Simulation summary

With DFT (PBE), we obtain for NiAs-type ZrTe (P63/mmc) a DOS near EF (about ±0.4 eV) of 0.453 states/eV per atom. Calculations on Cd incorporated on the Ag sublattice (Cd_Ag) in anti-CdI2-type Ag2O (1 in 18) with r2SCAN+D3(BJ) yield a DOS near EF (about ±0.4 eV) of 0.490 states/eV per atom. Calculations on S incorporated on the N sublattice (S_N) in In3NAs2 (P3m1) (1 in 4) with DFT (r2SCAN) yield a DOS near EF (about ±0.4 eV) of 0.094 states/eV per atom. With PBE+D3(BJ), we obtain for Fe incorporated on the Ta sublattice (Fe_Ta) in MoTaS4 (P-6m2) (1 in 4) (remark: doubtful) a DOS near EF (about ±0.4 eV) of 0.150 states/eV per atom. Calculations on B incorporated on the C sublattice (B_C) (site 3 of 4) in Sn2Si3C4Ge (Cm) (1 in 12) with DFT (r2SCAN) yield a DOS near EF (about ±0.4 eV) of 0.046 states/eV per atom. Calculations on Sb incorporated on the Si sublattice (Sb_Si) (next to 6 Si, 5 Ti and 1 W) in Ti3WSi2Ge2 (Pm) (1 in 8) with DFT (PBEsol) yield a DOS near EF (about ±0.4 eV) of 0.592 states/eV per atom. Calculations on Bi incorporated on the Ta sublattice (Bi_Ta) in MoW2TaN4 (P-3m1) (1 in 4) with DFT (PBE) yield a DOS near EF (about ±0.4 eV) of 0.440 states/eV per atom. With DFT (r2SCAN), we obtain for neutral antisite Te on the Ta sublattice (Te_Ta) in TaZrSe2Te2 (P2/m) (24-atom cell) a DOS near EF (about ±0.4 eV) of 0.403 states/eV per atom. Calculations on neutral antisite vanadium on the Si sublattice (9-fold site) in Pt2VSi3 (Pmc2_1) (24-atom cell) with DFT (r2SCAN) yield a DOS near EF (about ±0.4 eV) of 0.312 states/eV per atom. Calculations on P incorporated on the C sublattice (P_C) in NbTaCN (P-6) (16.7% P) with DFT (r2SCAN) yield a DOS near EF (about ±0.4 eV) of 0.302 states/eV per atom. With r2SCAN+SOC, we obtain for Ga incorporated on the Mg sublattice (Ga_Mg) in Cu3MgS2Se2 (P3m1) (1 in 4) a DOS near EF (about ±0.4 eV) of 0.568 states/eV per atom. With DFT (r2SCAN), we obtain for As incorporated on the Ge sublattice (As_Ge) (site 2 of 5) in SnGe7 (Amm2) (14.3% As) a DOS near EF (about ±0.4 eV) of 0.245 states/eV per atom. With DFT (r2SCAN), we obtain for neutral antisite W on the Hf sublattice (W_Hf) in WHfN2 (P-6m2) (36-atom cell) a DOS near EF (about ±0.4 eV) of 0.224 states/eV per atom. Calculations on Hf substituting for Ti in TiTaNbC3 (P3m1) (1 in 4) with DFT (PBE) yield a DOS near EF (about ±0.4 eV) of 0.329 states/eV per atom. With DFT (PBEsol), we obtain for PdPtTe2 (Pmmm) a DOS near EF (about ±0.4 eV) of 0.229 states/eV per atom. With DFT (PBEsol), we obtain for Be2Si2As3P (Pm) a DOS near EF (about ±0.4 eV) of 0.085 states/eV per atom. Calculations on a neutral Ba vacancy defect (Vac_Ba) in Al2Ba (Fd-3m) (24-atom cell) with DFT-LDA yield a DOS near EF (about ±0.4 eV) of 0.551 states/eV per atom. With DFT (PBEsol), we obtain for Ti substituting for Nb in Ta2NbN3 (P-6) (25% Ti) a DOS near EF (about ±0.4 eV) of 0.096 states/eV per atom. With DFT (PBE), we obtain for NiPtSiGe (P4mm) (remark: doubtful: the average over energy may be far from the value at the Fermi level itself, and can even change the other way) a DOS near EF (about ±0.4 eV) of 0.261 states/eV per atom. With DFT (PBE), we obtain for Mg incorporated on the In sublattice (Mg_In) (next to 1 Au, 5 In, 3 Ni and 2 Pd) in In5AuNi2Pd2 (Pm) (20% Mg) a DOS near EF (about ±0.4 eV) of 0.448 states/eV per atom. With revPBE, we obtain for Bi incorporated on the Sb sublattice (Bi_Sb) in beta-MgAgSb (1 in 8) a DOS near EF (about ±0.4 eV) of 0.303 states/eV per atom. With DFT (PBEsol), we obtain for a sheet of TaSnTe2Se2 (remark: doubtful) a DOS near EF (about ±0.4 eV) of 0.454 states/eV per atom. Calculations on NiPd2RuGe2 (P4/nmm) with DFT (PBE) yield a DOS near EF (about ±0.4 eV) of 0.640 states/eV per atom. Calculations on a two-dimensional crystal of Hf3SSe2Te3 with DFT (PBEsol) (remark: doubtful) yield a DOS near EF (about ±0.4 eV) of 0.186 states/eV per atom.